With PBEsol, we obtain for Ti3SiC (space group Pnma) an elastic Debye temperature of 705.9 K.
With MACE-MPA-0+D3(BJ) (machine-learned potential), we obtain for Ba2Sr2PBr5 (space group Immm) an elastic Debye temperature of 192.6 K.
With PBEsol, we obtain for Hf3CoGa3 (space group C2/m, no. 12) an elastic Debye temperature of 307.1 K.
With MACE-MPA-0 (machine-learned potential), we obtain for La4NP2Sb (space group Cmcm, no. 63) an elastic Debye temperature of 264.1 K.
With MACE-MPA-0 (machine-learned potential), we obtain for Ba4ZnCuH12 (space group Cmmm) an elastic Debye temperature of 311.8 K.
Calculations on LaMoN2 (space group P4/mmm) with PBEsol (remark: doubtful: it relaxed to a cell whose proportions differ from the given one's by over 8%) yield an elastic Debye temperature of 544.4 K.
Calculations on Sc3RhCo2 (space group P4/mmm) with PBEsol yield an elastic Debye temperature of 415.3 K.
Calculations on Mg3PdZn (space group C2/m, no. 12) with PBEsol yield an elastic Debye temperature of 294.6 K.
Calculations on TiNb2Cu12 (space group I4/m, no. 87) with PET-OMat-S (machine-learned potential) yield an elastic Debye temperature of 256.2 K.
Calculations on Sc4HfN5 (space group Immm) with PBEsol yield an elastic Debye temperature of 774.4 K.
With r2SCAN, we obtain for Ba3CaS4 (space group Cmmm, no. 65) an elastic Debye temperature of 281.9 K.
With MACE-MPA-0 (machine-learned potential), we obtain for La4PdPt3P2As2O4 (space group Fmm2, no. 42) an elastic Debye temperature of 248.4 K.
With SevenNet-0 (machine-learned potential), we obtain for Cr2NiCN (space group Cmc2_1, no. 36) an elastic Debye temperature of 413.9 K.
With PET-OMat-S (machine-learned potential), we obtain for Ba2MgSn2 (space group C2/m, no. 12) an elastic Debye temperature of 195.7 K.
With PET-OMat-S (machine-learned potential), we obtain for EuS2 (space group Immm, no. 71) an elastic Debye temperature of 227.8 K.
Calculations on Hf2ZrCN2 (space group Immm, no. 71) with PBEsol yield an elastic Debye temperature of 579.5 K.
With PET-OMat-S (machine-learned potential), we obtain for Pd4Ni4Pt (space group I4/mmm) an elastic Debye temperature of 326.0 K.
With MACE-MPA-0 (machine-learned potential), we obtain for CuAgB2Se4 (space group I-4, no. 82) an elastic Debye temperature of 265.3 K.
Calculations on MgAg8Sn2 (space group C2/m) with PBEsol yield an elastic Debye temperature of 198.7 K.
Calculations on Cs2PbSbH (space group P21/m) with PBEsol yield an elastic Debye temperature of 104.1 K.
Calculations on HfZr3P3O (space group Immm, no. 71) with MACE-MPA-0 (machine-learned potential) yield an elastic Debye temperature of 383.0 K.
Calculations on GdSc3Cu16Ga4 (space group P-43m, no. 215) with PET-OMat-S (machine-learned potential) yield an elastic Debye temperature of 330.0 K.
Calculations on Sc2InGaO6 (space group R-3) with MACE-MPA-0+D3(BJ) (machine-learned potential) yield an elastic Debye temperature of 525.1 K.
With SevenNet-0 (machine-learned potential), we obtain for BeSiAs2 (space group Pmn2_1, no. 31) an elastic Debye temperature of 285.2 K.
With SG4, we obtain for FrICl2 (space group R-3m, no. 166) an elastic Debye temperature of 105.2 K.
Calculations on Ca2RuCuZn6 (space group C2/m, no. 12) with PET-OMat-S (machine-learned potential) yield an elastic Debye temperature of 207.3 K.
Calculations on VMn2Co (space group Fm-3m) with PBEsol (remark: doubtful) yield an elastic Debye temperature of 514.5 K.
With PBEsol, we obtain for SrCaAg (space group I4mm) an elastic Debye temperature of 188.3 K.
With PBEsol, we obtain for Ti3Nb2Ru5 (space group P2/m) an elastic Debye temperature of 413.2 K.
With PBEsol, we obtain for PbSi2Ge3 (space group C222_1, no. 20) an elastic Debye temperature of 314.7 K.
With r2SCAN, we obtain for YAu3 (space group Pmmn, no. 59) an elastic Debye temperature of 175.3 K.
With PBEsol, we obtain for InAlTe2 (space group R3m, no. 160) an elastic Debye temperature of 216.9 K.